Calculations on the Cl(S) defect (site 3 of 7) in triclinic P₂S₇ (P1̄) (sublattice concentration 1/28) with DFT-LDA yield a total spin moment m_s of the cell of 1 μ_B and a max. atomic spin moment m_s of 0.592 μ_B.
With DFT (r2SCAN), we obtain for the Cd(V) defect in orthorhombic NbVO₅ (Pnma) (sublattice concentration 1/4) a total spin moment m_s of the cell of 3 μ_B and a max. atomic spin moment m_s of 1.061 μ_B.
Calculations on the Cr(Be) defect in zinc-blende BeSe (sublattice concentration 1/27) with hybrid DFT (HSE06) yield a total spin moment m_s of the cell of 4 μ_B and a max. atomic spin moment m_s of 3.608 μ_B.
With DFT (r2SCAN), we obtain for the P(Cd) defect in cinnabar CdTe (sublattice concentration 1/12) (remark: doubtful) a total spin moment m_s of the cell of 1 μ_B.
With mBJ, we obtain for the N(O) defect (next to 2 Bi and 1 In) in orthorhombic InBiO₄ (Cmmm) (sublattice concentration 1/16) a total spin moment m_s of the cell of 1 μ_B and a max. atomic spin moment m_s of 0.686 μ_B.
With r²SCAN+rVV10, we obtain for the Mo(Cr) defect in tetragonal Rb₃CrO₈ (I4̄2m) (sublattice concentration 1/4) a total spin moment m_s of the cell of 4 μ_B and a max. atomic spin moment m_s of 1.112 μ_B.
Calculations on the Cu(Hg) defect in monoclinic HgCN₂ (P2₁/c) (sublattice concentration 1/8) with DFT (r2SCAN) yield a total spin moment m_s of the cell of 1 μ_B and a max. atomic spin moment m_s of 0.568 μ_B.
Calculations on a neutral Co vacancy in a sheet of CoTeI (36-atom cell) with HISS yield a total spin moment m_s of the cell of 1 μ_B.
With TM, we obtain for the Sn(Ni) defect in face-centered cubic Ni (sublattice concentration 1/27) (remark: doubtful) a total spin moment m_s of the cell of 14.65 μ_B.
Calculations on the Pb(In) defect (site 2 of 3) in monoclinic BiIn₃Se₆ (P2₁/m) (sublattice concentration 1/12) with r²SCAN+rVV10 (remark: doubtful) yield a total spin moment m_s of the cell of 0.333 μ_B and a max. atomic spin moment m_s of 0.053 μ_B.
Calculations on a neutral P interstitial in InAl3P2As2 (Pm) (32-atom cell) with DFT (r2SCAN) (remark: doubtful) yield a total spin moment m_s of the cell of 0.333 μ_B and a max. atomic spin moment m_s of 0.064 μ_B.
With mBJ, we obtain for the Al(C) defect (site 1 of 2) in graphite (C) (P6₃/mmc) (sublattice concentration 1/48) (remark: doubtful: the moment doesn't fit the electron count, so bands are partly filled on this k-mesh) a total spin moment m_s of the cell of 1.381 μ_B and a max. atomic spin moment m_s of 0.179 μ_B.
Calculations on Sb substituting for Pb (site 1 of 2) in KTlPb2Br6 (R3) (1 in 6) with DFT (PBEsol) (remark: doubtful: the moment doesn't fit the electron count, so bands are partly filled on this k-mesh) yield a total spin moment m_s of the cell of 0.556 μ_B and a max. atomic spin moment m_s of 0.183 μ_B.
With DFT (r2SCAN), we obtain for the Va(Mg)[0] defect (site 2 of 3) in monoclinic Mg₃CdZn₂Se₆ (Cm) (36-site supercell) (remark: doubtful: the moment doesn't fit the electron count, so bands are partly filled on this k-mesh) a total spin moment m_s of the cell of 1.805 μ_B and a max. atomic spin moment m_s of 0.307 μ_B.
With hybrid DFT (HSE06), we obtain for Pd substituting for Li in LiBa2AgP2 (P-6m2) (1 in 4) (remark: doubtful) a total spin moment m_s of the cell of 0.000 μ_B and a max. atomic spin moment m_s of 0.085 μ_B.
With rVV10, we obtain for the P(Se) defect (site 1 of 2) in monoclinic NbSe₂Br₂ (C2/m) (sublattice concentration 1/20) a total spin moment m_s of the cell of 1 μ_B and a max. atomic spin moment m_s of 0.312 μ_B.
Calculations on the Re(Si) defect (site 1 of 2) in 4H-SiC (sublattice concentration 1/16) with r²SCAN+SOC yield a total spin moment m_s of the cell of 0.987 μ_B, a max. atomic spin moment m_s of 0.826 μ_B and a largest single-atom μ_orb (magnitude) of 0.011 μ_B.
Calculations on the Mn(Cu) defect in chalcopyrite CuGaTe₂ (I4̄2d) (sublattice concentration 1/8) with DFT (PBEsol) yield a total spin moment m_s of the cell of 4.074 μ_B and a max. atomic spin moment m_s of 3.813 μ_B.
With DFT (PBEsol), we obtain for the In(P)[0] defect (site 5 of 5) in monoclinic In₂Al₃P₅ (Cm) (30-site supercell) (remark: doubtful) a total spin moment m_s of the cell of 0.221 μ_B and a max. atomic spin moment m_s of 0.019 μ_B.
With DFT (PBEsol), we obtain for the Va(Sb)[0] defect (site 6 of 6) in monoclinic InAl₅Sb₆ (Pm) (48-site supercell) (remark: doubtful) a total spin moment m_s of the cell of 0.250 μ_B and a max. atomic spin moment m_s of 0.029 μ_B.
With hybrid DFT (HSE06), we obtain for the Se(Cu)[0] defect in cubic CuMn₂Se₄ (Fd3̄m) (28-site supercell) a total spin moment m_s of the cell of 29 μ_B and a max. atomic spin moment m_s of 4.164 μ_B.
With DFT (PBEsol), we obtain for Re substituting for Sn in SnSb2Te4 (R-3m) (1 in 4) a total spin moment m_s of the cell of 1 μ_B and a max. atomic spin moment m_s of 0.700 μ_B.
Calculations on the Hᵢ[0] defect in orthorhombic U₂PdS₄ (Fdd2) (28-site supercell) with BEEF-vdW (remark: doubtful: the moment doesn't fit the electron count, so bands are partly filled on this k-mesh) yield a total spin moment m_s of the cell of 15.96 μ_B and a max. atomic spin moment m_s of 2.103 μ_B.
With Hartree-Fock, we obtain for Cl substituting for O in LaVO4 (I41/a) (3.12% Cl) (remark: doubtful: the cell isn't fully relaxed) a total spin moment m_s of the cell of 1 μ_B and a max. atomic spin moment m_s of 0.857 μ_B.
With DFT (PBEsol), we obtain for the Va(K)[0] defect (14-fold site) in tetragonal K₅PtAuO₂ (P4/mmm) (36-site supercell) (remark: doubtful: the moment doesn't fit the electron count, so bands are partly filled on this k-mesh) a total spin moment m_s of the cell of 1.222 μ_B and a max. atomic spin moment m_s of 0.213 μ_B.
With DFT (r2SCAN), we obtain for Sn substituting for Bi in Ca4NBiSe (Cmcm) (1 in 4) (remark: doubtful: the moment doesn't fit the electron count, so bands are partly filled on this k-mesh) a total spin moment m_s of the cell of 0.833 μ_B and a max. atomic spin moment m_s of 0.296 μ_B.
Calculations on the Te(Bi) defect in rhombohedral RbInBiH (R3m) (sublattice concentration 1/8) with hybrid DFT (HSE06) (remark: doubtful) yield a total spin moment m_s of the cell of 0.000 μ_B and a max. atomic spin moment m_s of 0.000 μ_B.
Calculations on Bi substituting for Mo (site 2 of 2) in Zn3Mo2O9 (P21/m) (1 in 4) with DFT (PBEsol) yield a total spin moment m_s of the cell of 0.999 μ_B and a max. atomic spin moment m_s of 0.189 μ_B.
Calculations on the Zr(Rh)[0] defect in cubic ZrRhAs (F4̄3m) (24-site supercell) with WC yield a total spin moment m_s of the cell of 3.074 μ_B and a max. atomic spin moment m_s of 0.556 μ_B.
With DFT (r2SCAN), we obtain for the Nb(Si) defect in orthorhombic MgSiN₂ (Pna2₁) (sublattice concentration 1/8) a total spin moment m_s of the cell of 1 μ_B.
With DFT (r2SCAN), we obtain for the Bi(Te) defect (next to 6 Li and 3 Na) in hexagonal NaLiTe (P6̄2m) (11.1% Bi-doped) a total spin moment m_s of the cell of 1 μ_B and a max. atomic spin moment m_s of 0.355 μ_B.
Calculations on the Va(Ba)[0] defect (9-fold site) in tetragonal Ba₃InSe₄Cl (I4/mcm) (36-site supercell) with N12 (remark: doubtful: the moment doesn't fit the electron count, so bands are partly filled on this k-mesh) yield a total spin moment m_s of the cell of 1.357 μ_B and a max. atomic spin moment m_s of 0.090 μ_B.